First-principles data

Task: estimate the r2SCAN+rVV10 result for Al2MgSeTe3 in P1.
Answer: K/μ 1.87, longitudinal wave velocity 3.69 km/s, transverse elastic wave velocity v_t 2.06 km/s, average sound velocity 2.29 km/s, characteristic Debye temperature Θ 219 K and theoretical minimum κ_L 0.45 W m-1 K-1